First-principles data

With r2SCAN meta-GGA, we obtain for hydrogen interstitial close to the amorphous HfO2/amorphous SiO2 interface (0.5 Å from interface 2 in a-SiO2, bonded to 1 O for q = +1 and to 1 Si for q = -1, E_F at the VBM of a-HfO2, relative to H2 molecules) (remark: one site in one model; the H stays a proton, with its electrons on the stack's own atoms; not checked against measurements) a formation energy (charge 0) of 2.11 eV.

With r2SCAN+rVV10 on rev-vdW-DF2 geometries, we obtain for an ordered monolayer of the phosphonic acid C18H39O3P (R-PO(OH)2 → RPO3H* + ½ H2, R = octadecyl) on bare Ag(111) (3.47 molecules per nm², 1 per cell) (remark: this kind of calculation missed its lab check; such changes were mostly too negative) a change in work function on coating of -0.56 eV.

With r2SCAN with spin–orbit coupling + Boltzmann transport with a constant mean free path, we obtain for Ca3Pb (Pm-3m) (r2SCAN structure) (remark: not checked against measurements; its Fermi surface is small, so slight doping could change this greatly; it has a gap, or nearly one, in some functional, so may be no metal; the lattice has imaginary phonons at 295 K in one or more functionals) a transverse orbital magnetoresistance Δρ/ρ (averaged over three axes, with field times mean free path at 100 T nm) of 4.0 %, a transverse orbital magnetoresistance Δρ/ρ (averaged over three axes, with field times mean free path at 1000 T nm) of 150 %, a longitudinal orbital magnetoresistance Δρ/ρ (averaged over three axes, with field times mean free path at 100 T nm) of 1.5 % and a longitudinal orbital magnetoresistance Δρ/ρ (averaged over three axes, with field times mean free path at 1000 T nm) of 9.3 %.

Calculations on CHCCH* dissociation to CHCC* + H* over ε-TaN(10-11) with N termination with rev-vdW-DF2 yield a C-H distance in the transition state (breaking bond) of 1.63 Å, a magnitude of the transition state's imaginary frequency (rigid slab) of 776 cm-1, a net Bader charge on the adsorbate in the transition state of -1.54 e and a zero-point correction to the forward barrier of -0.18 eV.

Calculations on an isolated pair of neutral Tc and Pt atoms (lowest electronic state found, head-on collision, by centre-of-mass energy) with scalar-relativistic r2SCAN (remark: not checked against measurements) yield a distance of closest approach (at 300 eV) of 0.961 Å, a distance of closest approach (at 1000 eV) of 0.731 Å and a distance of closest approach (at 3000 eV) of 0.536 Å.

With r2SCAN on r2SCAN+rVV10 geometries, we obtain for a C atom (in C5H2F6O2; bonded to 3 F and C; one of 2 alike) of reacted hexafluoroacetylacetone (enol) (inserted into a surface Si-Si bond) on Si(100)-(2×1) with one OH and one H coadsorbed on each dimer in a non-alternating arrangement along the row (surface coverage 0.85 nm⁻²) (remark: other products may be lower) a Bader charge of C (ground state) of 1.85 e and a range of the initial-state C 1s shifts over the like atoms (highest less lowest) of 0.06 eV.

With rev-vdW-DF2, we obtain for the O_B–H_ad complex in free-standing monolayer h-BN (remark: the same atoms are lower as another defect; such values missed their lab check) a transition level above valence band (+1/0) of -0.55 eV, a transition level relative to the vacuum level (+1/0) of -6.52 eV, a transition level above valence band (0/-1) of 3.28 eV and a transition level relative to the vacuum level (0/-1) of -2.69 eV.

Calculations on rock salt Al0.83Sc0.17N with compensating vacancies on 2.08% of the cation sites and compensating vacancies on 2.08% of the N sites (0 GPa, Al39Sc8N47 quasirandom supercell, single configuration) with r2SCAN+rVV10 yield a mean Bader charge of Al of 2.53 e, a mean Bader charge of Sc of 1.90 e and a mean Bader charge of N of -2.42 e.

Calculations on oxygen vacancy (V_O) close to the interface between amorphous SiO2 and amorphous InGaZnO4 (0.1 Å into the amorphous SiO2 from interface 2, total charge +2, reaction: H in the O vacancy + H on a nearby anion → the vacancy + H2) with r2SCAN meta-GGA (remark: one path at one site in one model; a doubtful saddle; no saddle lies above both ends; only H's modes are counted; not checked against measurements) yield a zero-point correction to the forward barrier (with hydrogen) of -0.131 eV, a zero-point correction to the forward barrier (with deuterium) of -0.093 eV, a zero-point correction to the reverse barrier (with hydrogen) of 0.000 eV, a zero-point correction to the reverse barrier (with deuterium) of 0.000 eV, a zero-point correction to the reaction energy (with hydrogen) of -0.131 eV and a zero-point correction to the reaction energy (with deuterium) of -0.093 eV.

With transition-state theory on ωB97M-V//r2SCAN+rVV10, we obtain for the reaction O-[C4H12NSi]* + Hf(MeCp)2Me2 → O-Hf(MeCp)2Me* + [C4H12NSi]Me (Hf(MeCp)2Me2 = dimethylbis(methylcyclopentadienyl)hafnium) at a full inhibitor layer of bis(dimethylamino)dimethylsilane (bound by SiMe2(NMe2)2 + H* → SiC4H12N* + C2H7N; 1.7 per nm²) on amorphous HfO2 with 6.7 OH per nm² (1.19 nm² cell, gas at 10 Pa) (remark: not checked against measurements; crowded by its periodic images; from a constrained structure, not a true saddle; one patch of a glass that a learned potential made; other bonds change too; with estimated vibrations) a log10 of the rate constant of the reaction from the adsorbed state in s⁻¹ (250 °C) of -24.3.

Calculations on one N2 molecule in Si2N2O (amorphous) (most stable site in a single supercell, center 2.38 Å from the nearest unperturbed host atom, shortest guest–host distance d(N–O) = 2.51 Å, static) with r2SCAN+rVV10 (remark: a learned potential made the glass; for the intact gas, which may also react with the glass) yield a harmonic wavenumber of the guest with the glass held still (highest mode) of 2460 cm-1, a harmonic wavenumber of the guest with the glass held still (2nd highest mode) of 320 cm-1, a harmonic wavenumber of the guest with the glass held still (3rd highest mode) of 290 cm-1, a harmonic wavenumber of the guest with the glass held still (4th highest mode) of 210 cm-1, a harmonic wavenumber of the guest with the glass held still (5th highest mode) of 180 cm-1 and a harmonic wavenumber of the guest with the glass held still (6th highest mode) of 70 cm-1.

Calculations on an In atom (bonded to 5 O; 3.68 Å from the defect) at interstitial H (charge -1; as H on metal; nearest metals Ga at 1.6 Å, Ga at 2.5 Å, Zn at 2.8 Å, Zn at 2.9 Å and Zn at 3.4 Å) in amorphous In-Ga-Zn-O (In:Ga:Zn = 1:3:2) with r2SCAN meta-GGA (remark: not checked against measurements; a learned potential made the glass; usually not the lowest form at this charge; includes a lasting rearrangement of the glass; without the cell's charged background, about 0.2 eV higher per unit of positive charge; with the core hole its sign may differ) yield an initial-state In 1s binding-energy shift (relative to its element's mean in the defect-free film) of 0.35 eV and an initial-state In 1s binding-energy shift (relative to the same atom without the defect) of 0.12 eV.

With transition-state theory on HSE06-D3(BJ)//r2SCAN+rVV10 with a ωB97M-V cluster correction, we obtain for the etch step (*N)SiF3 + HF(g) + H2O(g) → *NH + H2O(g) + SiF4(g) (HF breaking the last Si-N back bond, with H2O as the proton's relay; once the site has reacted with 2 HF) on β-Si3N4(0001) with a mixed termination of 6.0 OH nm⁻² and 6.0 NH nm⁻² (simulation cell of 1.50 nm²) (remark: r2SCAN+rVV10 missed its lab check on barriers; the surface is metastable, as it has a lower form) a log10 of the rate constant of crossing the barrier in s⁻¹ (from the adsorbed state, 25 °C) of -11.1, a log10 of the rate constant of crossing the barrier in s⁻¹ (from the adsorbed state, 250 °C) of -1.4 and a log10 of the rate constant of crossing the barrier in s⁻¹ (from the adsorbed state, 600 °C) of 3.7.

Calculations on the reaction Rh(acac)(CO)2(g) + 2 SiH2Cl2(g) → RhSi(s) + CH3CCH(g) + SiCl2(g) + CH2CO(g) + 2 CO(g) + 1/2 H2(g) + 2 HCl(g) + H2O(g) (acac: acetylacetonate) with ωB97M-V with measured sublimation enthalpies and rev-vdW-DF2's formation energy of the solid (remark: this method missed its lab check) yield a reaction enthalpy at 298 K of 4.25 eV.

With r2SCAN+rVV10, we obtain for B/F co-substituted TiO2 (α-PbO2 type, 8 f.u., 1 B replacing Ti and 1 F replacing O) (most stable arrangement identified, P1 cell fully relaxed at 0 GPa) (remark: not checked against measurements; the α-PbO2-type cell's phonons weren't tested) a mean bond length of Ti of 1.930 Å, an effective coordination number of Ti of 5.4, a mean bond length of B of 1.386 Å and an effective coordination number of B of 3.

Calculations on an O atom (bonded to 3 Ga; 2.59 Å from the defect) at an O vacancy (charge 0; the missing O was bonded to 3 Ga; nearest metals Ga at 1.5 Å, Ga at 1.7 Å, Ga at 2.2 Å, Ga at 3.3 Å and Ga at 3.5 Å) in a-Ga2O3 with r2SCAN meta-GGA (remark: not checked against measurements; a learned potential made the glass; with the core hole its sign may differ) yield an initial-state O 1s binding-energy shift (relative to its element's mean in the defect-free film) of 0.15 eV and an initial-state O 1s binding-energy shift (relative to the same atom without the defect) of 0.21 eV.

Calculations on wurtzite GaN doped with Ti (12.5% of cation sites), charge-compensated by cation vacancies (4.17% of cation sites) (0 GPa, Ga40Ti6N48 quasirandom supercell, single configuration) with r2SCAN+rVV10 (remark: this method missed its lab check) yield an optical permittivity perpendicular to c of 5.66 and an optical permittivity along c of 5.82.

Calculations on gaseous MnCp⁻ (sextet, anion of: (cyclopentadienyl)manganese) with ωB97X-D3(BJ) yield a zero-point energy of 2.259 eV.

With r2SCAN-D4//ωB97X-D3(BJ), we obtain for the gas-phase dissociative ionization e⁻ + HfCl2(NMe2)2 → HfCl2(NMe2) + NMe2⁺ + 2 e⁻ (remark: not checked against measurements; a ground state's spin is unsure; the ion is taken intact, though it has a lower isomer) a thermochemical threshold energy at 0 K of 12.54 eV.

Calculations on the transition state of the gas-phase reaction Hf(CH3)2Cp2 + Si(OH)(NH2)3 → Hf(OSi(NH2)3)(CH3)2Cp + CpH (singlet path; second reactant: a molecular model of a silanol on nitride; surface modeled: silicon nitride) with ωB97X-D3(BJ) yield a Hf-C distance (breaking bond) of 2.69 Å, a Hf-C Mayer bond order (breaking bond) of 0.61, a H-O distance (breaking bond) of 1.25 Å, a H-O Mayer bond order (breaking bond) of 0.35, a Hf-O distance (forming bond) of 2.11 Å and a Hf-O Mayer bond order (forming bond) of 0.58.

Calculations on Sn on N's site at the I1 stacking fault on (0001) in InN (P63mc) (charge -1) with PBEsol on r2SCAN geometries (remark: not checked against measurements) yield a segregation energy (on the site nearest the fault plane, negative if bound, from the side of the polar fault on which the guest's energy is lower) of -0.084 eV.

With rev-vdW-DF2//PBE0-D3(BJ), we obtain for the gas-phase reaction Rh(cod)Cp → Rh(cyclo[CH2CH2CHCHCH2CHCHCH])Cp + H (cod: 1,5-cyclooctadiene) (remark: not checked against measurements) a reaction enthalpy at 298 K of 360.0 kJ/mol.

With rev-vdW-DF2, we obtain for Rh(cod)Cp adsorbed on Rh(111) precovered with 5.1 O per nm² (1.57 nm² cell, cod: 1,5-cyclooctadiene) a net Bader charge on the adsorbate of 0.34 e, a work function change on adsorption of -1.86 eV and a highest harmonic wavenumber of the adsorbate of 3119 cm-1.

Calculations on one Li atom on free-standing monolayer 1H-MoTe2 with one Mo vacancy with RPBE on r2SCAN+rVV10 geometries (remark: not checked against measurements; a trap on the path costs more to leave; assumes that the spin changes freely; leaving the opening costs more) yield a barrier to pass through the sheet from where it lands of 0.35 eV.

With ωB97X-D3(BJ), we obtain for gaseous SnH3(tBu)⁺ (doublet, cation of: (tert-butyl)trihydridotin) a Hirshfeld charge on the Sn atom of 0.60 e, a Hirshfeld charge on each lone H on the central Sn of -0.03 e, a Hirshfeld charge on the tert-butyl ligand of 0.49 e, a Hirshfeld spin population on the Sn atom of 0.23, a Hirshfeld spin population on each lone H on the central Sn of 0.02 and a Hirshfeld spin population on the tert-butyl ligand of 0.71.

Calculations on H⁻ formation from gaseous AlH(SH) by electron-induced ion-pair dissociation, leaving Al(SH)⁺ with ωB97M-V//ωB97X-D3(BJ) (remark: not checked against measurements) yield a thermochemical threshold energy at 0 K of 9.43 eV.

Calculations on a kink in the [1-10]-oriented step on the (110) surface of Cu (#225) (derived from the unreconstructed high-index (15 17 -3) face with one kink every 7.6 Å and 9.5 Å wide terraces) with DFT (PBEsol) (remark: the same calculation in r2SCAN+rVV10 missed its lab check; not converged with the slab's thickness or the k-mesh) yield a kink formation energy of 168 meV, a mean distance between thermal kinks (estimated at 25 °C for independent kinks) of 87 nm, a mean distance between thermal kinks (estimated at 200 °C for independent kinks) of 8.0 nm and a mean distance between thermal kinks (estimated at 400 °C for independent kinks) of 2.5 nm.

Calculations on the reaction SiF2I* → SiFI* + F* on Ru/Si-terminated CsCl-type RuSi(110) with harmonic transition-state theory on optB88-vdW//rev-vdW-DF2 (remark: the same calculation in rev-vdW-DF2 missed its lab check on barriers) yield a log10 of the forward rate constant in s⁻¹ (200 °C) of 0.8, a log10 of the forward rate constant in s⁻¹ (300 °C) of 2.9, a log10 of the forward rate constant in s⁻¹ (400 °C) of 4.3 and a log10 of the backward rate constant in s⁻¹ (300 °C, per site at unit coverages) of 10.8.

Calculations on one hafnium atom on a free-standing, defect-free graphene sheet with HSE06+rVV10 on r2SCAN+rVV10 geometries (remark: not checked against measurements) yield a barrier to pass through the sheet from where it lands of 6.84 eV.

With HSE06 on r2SCAN geometries, we obtain for a single Mo impurity atom in fluorosilicate glass (FSG) (SiOF) with 7% F (mean of per-cell minimum-energy sites) (remark: not checked against measurements; the glass is a bond-switching model) a transition level above valence band (+3/+2) of 0.81 eV, a transition level above valence band (+2/+1) of 3.14 eV and a transition level above valence band (+1/0) of 4.65 eV.

With r2SCAN meta-GGA, we obtain for an In atom (neighbours O at 2.09, 2.09, 2.16, 2.18 and 2.28 Å; nearest metal In at 3.36 Å; 2.5 Å from the defect) at an O vacancy (charge +2; the missing O was bonded to 3 In; nearest metals In at 2.3 Å, In at 2.3 Å, In at 2.5 Å, In at 3.1 Å and In at 3.2 Å) in amorphous In-Ga-Zn-O (In:Ga:Zn = 10:1:1) (remark: such values missed their lab check, which had only other elements; a learned potential made the glass; the sign means little, as η is near 1) a quadrupole coupling C_Q of ¹¹⁵In of 286 MHz and a field-gradient asymmetry η of 0.91.

With ωB97M-V//PBE0-D3(BJ), we obtain for the gas-phase reaction TiCp2Cl2 + H2O → TiCpCl2(OH) + CpH (remark: not checked against measurements) a reaction enthalpy at 298 K of -4.4 kJ/mol, a Gibbs energy of reaction at 298 K and 1 bar of -22 kJ/mol, a Gibbs energy of reaction at 500 K and 1 bar of -34 kJ/mol and a Gibbs energy of reaction at 700 K and 1 bar of -46 kJ/mol.